Calculations on TiAuZnIn in F-43m with SCAN+rVV10 yield a density of states within about 0.2 eV of the Fermi level of 0.672 states/eV per atom and a mean Fermi velocity of 2.984 10⁵ m/s. With LDA, we obtain for Co2GaGe in #225 (+4.5% equibiaxial strain in (001)) a density of states within about 0.2 eV of the Fermi level of 0.786 states/eV per atom, a mean Fermi velocity of 2.816 10⁵ m/s, a spin polarisation near the Fermi level of -24.41 %, a largest spin moment on one atom of 0.332 μB, an energy relative to the unstrained cell of 34.42 meV/atom and a mean in-plane stress, positive in tension of 9.028 GPa. Calculations on V2CAl in R-3m (on the lattice of V2CSn) with r²SCAN+SOC yield a density of states within about 0.2 eV of the Fermi level of 0.873 states/eV per atom and a mean Fermi velocity of 2.697 10⁵ m/s. Calculations on LaScPd2 in P4/mmm with PBEsol yield a density of states within about 0.2 eV of the Fermi level of 0.932 states/eV per atom, a mean Fermi velocity of 4.230 10⁵ m/s, a Drude plasma energy (mean over directions) of 5.233 eV, a Drude plasma energy (in the basal plane) of 5.574 eV, a Drude plasma energy (along c) of 4.475 eV and a resistivity times mean free path, ρλ (mean over directions) of 8.652 10⁻¹⁶ Ω m². Calculations on Ti6ZnSn in #200 (cell parameters taken from Ti6ZnGa) with r2SCAN yield a density of states within about 0.2 eV of the Fermi level of 1.063 states/eV per atom. Calculations on W4PdSi5 in #123 with vdW-DF-C09 yield a density of states within about 0.2 eV of the Fermi level of 0.686 states/eV per atom. With PBEsol, we obtain for NbNi2 in Cmcm a density of states within about 0.2 eV of the Fermi level of 0.717 states/eV per atom, a shear modulus (Hill average) of 63.15 GPa, a Young's modulus (Hill average) of 172.7 GPa, a Poisson's ratio (Hill average) of 0.367, a longitudinal speed of sound in a polycrystal of 5.746 km/s and a transverse speed of sound in a polycrystal of 2.634 km/s. With PBEsol+SOC, we obtain for HfVCS in #187 a density of states within about 0.2 eV of the Fermi level of 0.466 states/eV per atom. Calculations on W2HfSi2C5 in #156 with HSE12 yield a density of states within about 0.2 eV of the Fermi level of 0.399 states/eV per atom. Calculations on BaLaCu2Sn2 in #164 with PBEsol yield a density of states within about 0.2 eV of the Fermi level of 0.451 states/eV per atom, a shear modulus (Hill average) of 28.37 GPa, a Young's modulus (Hill average) of 72.25 GPa, an elastic constant C11 of 113.7 GPa, an elastic constant C12 of 23.62 GPa and an elastic constant C13 of 40.50 GPa. With r2SCAN, we obtain for NbPdGe in #189 a density of states within about 0.2 eV of the Fermi level of 0.826 states/eV per atom. Calculations on Li2AuGa in #216 with HSE06 yield a density of states within about 0.2 eV of the Fermi level of 0.258 states/eV per atom and a mean Fermi velocity of 12.05 10⁵ m/s. With PBEsol, we obtain for HfZrSnC in #187 a density of states within about 0.2 eV of the Fermi level of 0.385 states/eV per atom, a shear modulus (Hill average) of 94.06 GPa, a Young's modulus (Hill average) of 231.8 GPa, an elastic constant C11 of 259.2 GPa, an elastic constant C12 of 64.22 GPa and an elastic constant C13 of 98.20 GPa. Calculations on RhAl3 in Pm-3n with PBEsol yield a density of states within about 0.2 eV of the Fermi level of 0.170 states/eV per atom, a shear modulus (Hill average) of 94.04 GPa, a Young's modulus (Hill average) of 232.1 GPa, an energy relative to the P63/mmc structure of 45.80 meV/atom, a Poisson's ratio (Hill average) of 0.234 and a longitudinal speed of sound in a polycrystal of 7.157 km/s. With HSE06, we obtain for CuPd2Sn in #225 a density of states within about 0.2 eV of the Fermi level of 0.307 states/eV per atom and a mean Fermi velocity of 11.46 10⁵ m/s. With r2SCAN, we obtain for MgNi2Ga in #123 a density of states within about 0.2 eV of the Fermi level of 0.532 states/eV per atom, a mean Fermi velocity of 4.760 10⁵ m/s, a shear modulus (Hill average) of 56.15 GPa, a Young's modulus (Hill average) of 148.0 GPa, an elastic constant C11 of 212.4 GPa and an elastic constant C12 of 74.83 GPa. Calculations on HfMoGa in I4mm with r2SCAN yield a density of states within about 0.2 eV of the Fermi level of 0.923 states/eV per atom, a mean Fermi velocity of 2.391 10⁵ m/s, a Drude plasma energy (mean over directions) of 3.055 eV, a Drude plasma energy (in the basal plane) of 2.663 eV, a Drude plasma energy (along c) of 3.717 eV and a resistivity times mean free path, ρλ (mean over directions) of 13.72 10⁻¹⁶ Ω m². With r2SCAN, we obtain for Ti2CSi MAX phase (+1% equibiaxial strain in (0001)) a density of states within about 0.2 eV of the Fermi level of 0.377 states/eV per atom, an energy relative to the unstrained cell of 2.741 meV/atom and a mean in-plane stress, positive in tension of 3.276 GPa. Calculations on TaTiMo2 in #65 with HSE06 yield a density of states within about 0.2 eV of the Fermi level of 0.896 states/eV per atom and a mean Fermi velocity of 4.255 10⁵ m/s. Calculations on Ba2Ga3Si in P-6m2 with PBEsol yield a density of states within about 0.2 eV of the Fermi level of 0.683 states/eV per atom, a shear modulus (Hill average) of 32.12 GPa, a Young's modulus (Hill average) of 78.21 GPa, an elastic constant C11 of 94.51 GPa, an elastic constant C12 of 32.98 GPa and an elastic constant C13 of 21.63 GPa. With vdW-DF-cx, we obtain for Ga3NPAs in P3m1 a density of states within about 0.2 eV of the Fermi level of 0.085 states/eV per atom. With r2SCAN, we obtain for ScHf2Rh3 in #123 a density of states within about 0.2 eV of the Fermi level of 0.740 states/eV per atom, a Drude plasma energy (mean over directions) of 5.622 eV, a Drude plasma energy (in the basal plane) of 5.119 eV, a Drude plasma energy (along c) of 6.513 eV, a resistivity times mean free path, ρλ (mean over directions) of 8.682 10⁻¹⁶ Ω m² and a resistivity times mean free path, ρλ (in the basal plane) of 9.453 10⁻¹⁶ Ω m². With r2SCAN, we obtain for ZrAgZn2 in #216 a density of states within about 0.2 eV of the Fermi level of 0.349 states/eV per atom, a mean Fermi velocity of 6.688 10⁵ m/s, a Drude plasma energy (mean over directions) of 5.124 eV and a resistivity times mean free path, ρλ (mean over directions) of 13.10 10⁻¹⁶ Ω m². Calculations on SrAgSi in P63/mmc with LDA+SOC yield a density of states within about 0.2 eV of the Fermi level of 0.857 states/eV per atom. Calculations on SrHgIn2Ge in #107 (-0.8% equibiaxial strain in (110)) with mBEEF (remark: doubtful) yield a density of states within about 0.2 eV of the Fermi level of 0.299 states/eV per atom. Calculations on ZrHgTe2 in R-3m (on the lattice of ZrHgSe2) with LDA yield a density of states within about 0.2 eV of the Fermi level of 0.285 states/eV per atom and a mean Fermi velocity of 5.801 10⁵ m/s. With LDA, we obtain for Ta4Mo3 in #191 a density of states within about 0.2 eV of the Fermi level of 0.937 states/eV per atom. With PBEsol, we obtain for half-Heusler MgCuSb in F-43m (on the lattice of MgRhSb) a density of states within about 0.2 eV of the Fermi level of 0.145 states/eV per atom. Calculations on LaPtP in #109 with vdW-DF-cx yield a density of states within about 0.2 eV of the Fermi level of 0.453 states/eV per atom. Calculations on Ni2AgCuIn2 in #156 (-3% equibiaxial strain in (11-20)) with EV93 yield a density of states within about 0.2 eV of the Fermi level of 0.468 states/eV per atom. Calculations on Ba2FeAgO6 in #225 with MS-PBEl (remark: not the ground state) yield a density of states within about 0.2 eV of the Fermi level of 0.432 states/eV per atom, a spin polarisation near the Fermi level of -45.99 % and a largest spin moment on one atom of 2.547 μB. With N12, we obtain for Ag2CdVTe4 in I-42m (-1.5% uniaxial strain along [001], other dimensions held) a density of states within about 0.2 eV of the Fermi level of 0.381 states/eV per atom, a spin polarisation near the Fermi level of 97.94 %, a largest spin moment on one atom of 1.087 μB, an energy relative to the unstrained cell of 1.248 meV/atom and a uniaxial stress, positive in tension of -0.773 GPa.